compound & symmetry & case & method & remark & result \\
\hline
antifluorite dilithium telluride & - & -4.5% [001] uniaxial strain, lateral dimensions fixed & DFT-PBEsol & without LO-TO splitting & highest zone-center phonon frequency 344 cm⁻¹ \\
Mn$_{3}$SeTe$_{2}$ & P$\bar{3}$m1, no. 164 & - & MACE-MPA-0 (machine-learned potential) & - & lowest optical phonon at the zone centre (negative if imaginary) 60.06 cm⁻¹ \\
HfWTi$_{3}$C$_{5}$ & R3m, no. 160 & (0001) in-plane biaxial strain of -1% & DFT-PBE & - & lattice constant a 3.083 Å; lattice constant c 38.42 Å; density 8.914 g/cm³; mean distance to the nearest neighbour 2.180 Å; shortest distance from C to its first shell of neighbours 2.165 Å; longest distance from C to its first shell of neighbours 2.281 Å \\
TaCl$_{2}$I$_{2}$ & Immm, no. 71 & - & rev-vdW-DF2 & - & formation energy -1.17 eV per atom \\